Calculated properties

formula & space group & system & functional & remark & surface energy [J/m2] & experimental value \\
\hline
titanium & P6/mmm & (11-20)-oriented surface, 9.0 Å thin film & DFT (PBEsol) & - & 2.23 & Ti (P63/mmc): mean surface energy = 1.7 J/m² \\
Mo3Sn & P63/mmc & (0001) surface, 7.0 Å film & DFT (PBEsol) & - & 1.69 & - \\
fcc silver & - & (1 1 1)-oriented surface, 14.4 Å thin film & PET-MAD-S 1.6 (machine-learned potential) & - & 0.92 & Ag (Fm-3m): mean surface energy = 1.14 J/m² (crystal-vapor) \\
aluminum vanadate & I-4m2 & (1 0 0)-oriented surface, 7.4 Å thin film & DFT-LDA & doubtful: it includes the strain energy of another functional's geometry & 0.56 & - \\
PbCdTe2 & R-3m & (11-20) surface, 6.7 Å film & DFT (PBE) & - & 0.33 & - \\
ordered TiSi0.5Ge1.5 & C2 & (1 0 0)-oriented surface, 6.5 Å thin film & PW91 & doubtful: it includes the strain energy of another functional's geometry & 1.40 & - \\
α-quartz SiO2 & P3221 & (0001) surface, 7.3 Å film & DFT (PBEsol) & doubtful: it includes the strain energy of another functional's geometry & 2.35 & SiO2 (quartz, P3121): mean surface energy = 0.78 J/m² (powder) \\
L10 FeNi & - & (1 1 0)-oriented surface, 7.0 Å thin film & AM05 & - & 3.02 & - \\
ordered Hf0.5Ti0.5C & P4/mmm & (1 1 0)-oriented surface, 8.9 Å thin film & DFT (PBE) & doubtful: it includes the strain energy of another functional's geometry & 1.62 & - \\
TaMoN2 & P-3m1 & (10-10) surface, 5.0 Å film & SevenNet-l3i5 (machine-learned potential) & - & 1.46 & - \\
ordered PbS0.25Se0.75 & P4/mmm & (1 1 0)-oriented surface, 6.0 Å thin film & PET-OMat-S (machine-learned potential) & - & 0.10 & - \\
In2GaAs3 & P3m1 & (11-20)-oriented surface, 6.3 Å thin film & DFT (PBEsol) & - & 0.59 & - \\
orthorhombic MgGeN2 & Pna21 & (100) surface, 5.5 Å film & AM05 & doubtful: it includes the strain energy of another functional's geometry & 1.66 & - \\
Ca4P2O & I4/mmm & (100) surface, 9.0 Å film & r2SCAN+rVV10 & - & 1.04 & - \\
ordered Ta0.8Nb0.2C & C2/m & (1 0 0)-oriented surface, 18.3 Å thin film & vdW-DF-C09 & doubtful: it includes the strain energy of another functional's geometry & 3.96 & - \\
ordered In0.8Al0.2P0.6As0.4 & R3m & (11-20)-oriented surface, 8.2 Å thin film & DFT (PBE) & doubtful: it includes the strain energy of another functional's geometry & 0.53 & - \\
CoPtGeSi & Pmc21 & (010) surface, 18.1 Å film & PET-OMat-S (machine-learned potential) & - & 1.60 & - \\
half-Heusler MgCuBi & - & (1 1 0)-oriented surface, 11.2 Å thin film & DFT (PBEsol) & - & 0.73 & - \\
copper indium oxide & R3m & (11-20)-oriented surface, 7.0 Å thin film & r2SCAN meta-GGA & doubtful: it includes the strain energy of another functional's geometry & 0.77 & - \\
ordered Hf0.5Zr0.5O2 & Pmmn & (0 1 0)-oriented surface, 3.6 Å thin film & MACE-MPA-0 (machine-learned potential) & - & 0.83 & - \\
copper germanium selenide & Cc & (0 1 0)-oriented surface, 5.9 Å thin film & r2SCAN meta-GGA & doubtful: it includes the strain energy of another functional's geometry & 0.37 & - \\
LaAgOS & P4/nmm & (100) surface, 8.1 Å film & DFT-LDA & doubtful: it includes the strain energy of another functional's geometry & 1.05 & - \\
niobium phosphide & P-6m2 & (11-20)-oriented surface, 11.5 Å thin film & SevenNet-l3i5 (machine-learned potential) & - & 2.11 & - \\
Cd2ZnS2Se & Imm2 & (010) surface, 12.1 Å film & DFT (PBEsol) & - & 0.44 & - \\
PdSeS & Pca21 & (100) surface, 11.6 Å film & DFT (PBEsol) & - & 0.65 & - \\
Na4MgTe2Cl2 & I4/mmm & (1 0 0)-oriented surface, 5.9 Å thin film & r2SCAN meta-GGA & - & 0.12 & - \\
theta-Al2O3 & C2/m & (100) surface, 5.8 Å film & r2SCAN+D3(BJ)-ATM & - & 0.90 & Al2O3 (phase not stated): mean surface energy = 0.905 J/m² (polycrystal) \\
ScZnInO4 & R3m & (11-20)-oriented surface, 8.5 Å thin film & SevenNet-0 (machine-learned potential) & - & 0.97 & - \\
Ga5AlN6 & P31m & (10-10) surface, 4.8 Å film & vdW-DF-C09 & doubtful: it includes the strain energy of another functional's geometry & 2.22 & - \\
CdO & Fm-3m & (110) surface, 8.5 Å film & DFT (PBEsol) & doubtful: it includes the strain energy of another functional's geometry & 1.37 & CdO (Fm-3m): mean surface energy = 0.5 J/m² (rough surface enthalpy from heat of dissolution of powder, heat of solution calorimetry) \\
hcp Ni & P63/mmc & (10-10) surface, 12.9 Å film & SevenNet-l3i5 (machine-learned potential) & - & 2.10 & Ni (Fm-3m): mean surface energy = 2.28 J/m² (crystal-vapor) \\
double perovskite strontium magnesium tungstate & I4/m & (1 0 0)-oriented surface, 8.2 Å thin film & r2SCAN meta-GGA & - & 1.52 & - \\